DFT results

Formula, Space group, System, Functional, Remark, Calculated band gap [eV]
K2AgAuCl5F, Fmm2, -, ωB97X, -, 6.06
CS2, P42/mnm, at p = 2 GPa, HISS, -, 3.39
H4GeNI3, R3, -, HSE06+D3, doubtful: two programs disagree under rev-vdW-DF2, 2.23
Fe2CuAl2Ga, I4/mmm, -, MVS, -, 0.00